Computed values

formula & space group & case & method & remark & result \\
\hline
amorphous oxide with a metal composition of In:Ga:Zn = 1:2:1 & - & O atom (bonded to 1 In, 1 Ga and 1 Zn at 1.82 to 2.07 Å), sample 5, generated by quenching, no defect introduced & r2SCAN with semicore states & such values missed their lab check; a learned potential made the glass & C_Q(¹⁷O) 5.81 MHz \\
gas-phase protolytic ligand exchange between MoF5 and (CH3)3CNH2 forming Mo((CH3)3CNH)F4 and HF & - & - & transition-state theory with Eckart tunneling on ωB97M-V//ωB97X-D3(BJ) & this method missed its lab check on rates; overstated, as the saddle lies below the reactants & log10 rate constant (cm3 molecule-1 s-1, 100 °C, high-P limit) -14.2; log10 rate constant (cm3 molecule-1 s-1, 200 °C, high-P limit) -14.5; log10 rate constant (cm3 molecule-1 s-1, 300 °C, high-P limit) -14.6; log10 rate constant (cm3 molecule-1 s-1, 400 °C, high-P limit) -14.7 \\
β-Si3N4(0001) surface with 6.0 NH2 and 6.0 NH groups per nm² & - & C atom (in C4H10O2Sb; bonded to 2 H, O and C; one of 2 alike) of the adsorbed product of the step N-H* + Sb(OEt)3 → N-Sb(OEt)2* + EtOH, areal coverage of 0.67 per square nanometer & r2SCAN ΔSCF on r2SCAN+rVV10 geometries & not checked against measurements; the product may have lower forms & initial-state part of the C 1s shift (relative to C bonded to 2 H, O and C in gaseous Sb(OEt)3) -0.69 eV \\
monoclinic HfO2 & P21/c & defect pair of lutetium at the hafnium position and scandium at the hafnium position, charge -1, spin 1/2, about C1 symmetry, nucleus: Hf with 7 O at 2.03 to 2.27 Å, 3.87 Å from the atom with the most spin & HSE06 & this charge is never the stable one; the isotropic part lacks core polarization & principal component of A(¹⁷⁷Hf) with the smallest absolute value -2.09 MHz; hafnium-177 hyperfine interaction tensor eigenvalue with the middle absolute value -2.19 MHz; ¹⁷⁷Hf A-tensor eigenvalue of largest magnitude -2.21 MHz \\
non-crystalline In-Ga oxide of metal composition In:Ga = 1:5 & - & O atom (bonded to 3 Ga; 2.77 Å from the defect) at interstitial H (charge +1; as a hydroxyl; nearest metals Ga at 2.3 Å, Ga at 2.5 Å, Ga at 2.5 Å, Ga at 2.7 Å and Ga at 3.2 Å) & LAK on r2SCAN geometries & such values missed their lab check; a learned potential made the glass & C_Q(¹⁷O) 4.85 MHz \\
wurtzite AlN & P63mc & defect pair of hafnium at the aluminum position and zirconium at the aluminum position, charge +1, spin 1/2, about C1 symmetry, nucleus: Zr with 4 N at 2.04 to 2.10 Å, part of the defect and with the most spin & PBEsol on HSE06 geometries & not checked against measurements & C_Q(⁹¹Zr) 33.8 MHz \\
amorphous InGaZnO4 cooled from the melt at 3 K/ps & - & 24 Zn atoms, sample 6, generated by quenching, no defect introduced & LAK on r2SCAN geometries & such values missed their lab check; a learned potential made the glass & overall mean magnitude of the ⁶⁷Zn NMR quadrupolar coupling C_Q 21.4 MHz; mean absolute ⁶⁷Zn quadrupolar coupling constant C_Q over the 16 sites coordinated by 4 O atoms 21.4 MHz; mean absolute ⁶⁷Zn quadrupolar coupling constant C_Q over the 7 sites coordinated by 5 O atoms 16.6 MHz \\
CH2C on Ir(111) with 3.9 preadsorbed C atoms per nm² & - & periodic surface cell of 1.03 square nanometres & r2SCAN+rVV10//rev-vdW-DF2 & the same calculation in rev-vdW-DF2 missed its lab check on clean surfaces; the search may have missed a lower arrangement of the layer & formation energy relative to CH4(g) and H2(g) 1.92 eV; weakening of adsorption relative to the clean surface (positive if weaker) 0.51 eV \\
rutile GeO2 & P42/mnm & osmium at the germanium position, charge +1, spin 3/2, about D2h symmetry, nucleus: Ge with 6 O at 1.87 to 1.95 Å, 3.48 Å from the atom with the most spin, mean of 4 alike & r2SCAN on HSE06 geometries & the ground state is unsure & germanium-73 quadrupole coupling constant (QCC) 18.1 MHz; N↑ − N↓ in the atom's Voronoi cell 0.004 electrons \\
Pt(111)/wz-Al0.67Sc0.33N(0001)/Pt(111) heterostructure under short-circuit conditions & - & 8 cation planes thick, ordered alloy with zigzag chains of the rarer cation, fcc Pt strained to fit the film, abrupt single-domain model, with Nb in place of the metal of the electrode's first plane at its top interface, at the top electrode & spin-polarized r2SCAN+rVV10 on geometries relaxed without spin & the same calculation in r2SCAN+rVV10 missed its lab check; an electrode reconstructed; includes any change in the interface's bonding & change in electron Schottky barrier height on polarization reversal (P away from minus toward the electrode) -0.85 eV \\
zinc-blende GaAs & F-43m & Si on As's site next to Zn on Ga's site, charge -1, spin 1/2, about C3v symmetry, nucleus: Si with 3 Ga at 2.38 Å and 1 Zn at 2.55 Å, part of the defect and with the most spin & PBEsol on HSE06 geometries & the isotropic part lacks core polarization & isotropic hyperfine constant a(²⁹Si) -39.5 MHz; ²⁹Si anisotropic HFCC A_aniso (A∥ = A_iso + 2A_aniso) -33.0 MHz \\
isolated Ni atom dissolved in low-density a-SiO2 & - & q = +1, average of the lowest-energy sites of the cells & r²SCAN & this method missed its lab check; the glass is a bond-switching model & distance from Ni to its nearest neighbor 2.02 Å \\
HF2⁻ attack on the Si-O bond of Si(OH)2-O in the Si(OH)2O(SiH2O)4 ring, a cluster model of SiO2, in water & - & microsolvated by 3 extra waters, 1 mol/L etchant, associative route & ωB97M-V/SMD//B3LYP-D4 & this method missed its lab check; the change with temperature is unreliable; rough, as its top isn't a saddle & largest free energy barrier at 80 °C measured from the reactants or any preceding minimum 49.5 kJ mol⁻¹; base-10 logarithm of the per-bond Eyring rate in s⁻¹ at 80 °C and an etchant concentration of 1 mol L⁻¹ 5.6 \\
an O vacancy near the interface of SiO2 on the polar faces of Al0.25Ga0.75N & - & 1.4 Å into the amorphous SiO2 from interface 1, the metal face, (0001), of Al0.25Ga0.75N against SiO2, at a site bonded to 1 Ga + 2 Si & HSE06 & one site in one model; shallow levels aren't counted; includes a wider rearrangement of the stack & equilibrium trap charge state with the Fermi level at E_v of Al0.25Ga0.75N 2 e; stable charge q at the Al0.25Ga0.75N conduction-band edge Fermi level position -2 e \\
ZnTe (F-43m) at 6.25% Cl occupancy of the Te site (1.1×10²¹ Cl atoms per cm³) & - & neutral dopant repeated periodically, cell clamped at the dopant-free r2SCAN+rVV10 lattice, SO coupling ignored & TASK on r2SCAN geometries & the same calculation in HSE06 missed its lab check & calculated electron-induced band gap change in the pristine host (jellium model, equal carrier density) -0.040 eV \\
near-interface trivalent germanium (two Ge back bonds, one O back bond), SiO2 on Ge(001) & - & 0.6 Å into the Ge from interface 1, total charge 0, reaction: Ge• + HCl → Ge-Cl + H & HSE06 & one path at one site in one model; a route with other bond changes is lower; the released atom ends up bonded, not free; an end point may not be fully relaxed; may include a change elsewhere in the stack; more than one step, with one saddle converged; not checked against measurements & saddle-point energy relative to the neutral dangling bond and HCl at infinite separation 2.04 eV \\
Re substituting for Ni in amorphous Ni50Ta50 & - & arithmetic mean over sites & r²SCAN & not checked against measurements; a learned potential made the glass; only 2 sites gave a value & energy of substitution with Re and Ni chemical potentials taken from the bulk elements 0.58 eV \\
α-Al2O3 & R-3c & silver at the aluminum position, charge +1, spin 1/2, about C1 symmetry, nucleus: O with 4 Al at 1.84 to 2.01 Å, 4.22 Å from the atom with the most spin & r2SCAN on HSE06 geometries & - & ¹⁷O nuclear quadrupole coupling e²Qq/h 2.05 MHz; N↑ − N↓ in the atom's Voronoi cell 0.021 electrons \\
chlorine-terminated rutile TiO2 (110) facet with 2.6 bridging and 2.6 singly coordinated Cl per nm² & - & etch step *TiCl + HF(g) → *TiCl-F + H (on 1 O) (HF splitting its H-F bond), in-plane supercell area: 1.15 nm2 & ωB97M-V//r2SCAN+rVV10 & not checked against measurements; includes the strain of a crowded layer; other bonds change too; sensitive to the slab's thickness; the product isn't quite the equation's & reaction energy ΔE_r from the isolated reactants to the product -1.23 eV \\
cubic ZrC & Fm-3m & vacancy-assisted silicon migration, Zr-site substitutional–vacancy pair, vacancy also on the Zr site & RPBE on r2SCAN geometries & the same calculation in r2SCAN missed its lab check; a lower path may be missing & E_a for diffusion at constant c_v 1.72 eV \\
non-crystalline Ga-Zn oxide of metal composition Ga:Zn = 2:1 & - & Ga atom (bonded to 4 O at 1.81 to 1.86 Å), sample 7, generated by quenching, no defect introduced & r2SCAN with semicore states & such values missed their lab check; a learned potential made the glass; the sign means little, as η is near 1 & quadrupole interaction constant C_Q of the ⁷¹Ga nucleus -11.8 MHz \\
non-crystalline Ga-Zn oxide of metal composition Ga:Zn = 1:5 & - & O atom (bonded to 1 Ga and 2 Zn; 3.31 Å from the defect) at an O vacancy (charge 0; the missing O was bonded to 4 Zn; nearest metals Zn at 1.6 Å, Zn at 1.7 Å, Zn at 1.7 Å, Zn at 2.0 Å and Zn at 3.1 Å) & LAK on r2SCAN geometries & such values missed their lab check; a learned potential made the glass & C_Q(¹⁷O) 4.94 MHz \\
non-crystalline In-Zn oxide of metal composition In:Zn = 1:1 & - & metal atom (of those within 4 Å) whose 1s level changes most at an O vacancy (charge +2) & HSE06 ΔSCF on r2SCAN geometries & not checked against measurements; a learned potential made the glass; without the cell's charged background, about 0.2 eV higher per unit of positive charge; some sites include a lasting rearrangement of the glass & Zn 2p ⟨ΔE_b⟩ over 17 Zn sites (zero at the mean Zn binding energy of the film without defects) 0.62 eV; minimum Zn 2p core-level binding-energy shift over 17 Zn sites (relative to the Zn mean in the defect-free film) -0.05 eV; Zn 2p core-level binding energy shift relative to the Zn average in the defect-free film (maximum over 17 sites where the atom is Zn) 1.17 eV; mean Zn 2p core-level binding-energy shift over the 7 sites bonded to 3 O (relative to the Zn mean in the defect-free film) 0.87 eV; mean Zn 2p core-level binding-energy shift over the 10 sites bonded to 4 O (relative to the Zn mean in the defect-free film) 0.45 eV \\
atomic Zn on a single PtS2 sheet (1T polytype, isolated adatom) & - & - & r2SCAN+rVV10 & - & d(ad–S), shortest, most stable site 2.61 Å; vertical adatom height in the most favourable adsorption site, referenced to the clean surface's outermost atom 1.67 Å; QTAIM (Bader) charge at the minimum-energy site 0.43 e; adatom local spin magnetic moment, magnitude, by Hirshfeld analysis at the energetically most favourable site 0.00 μB \\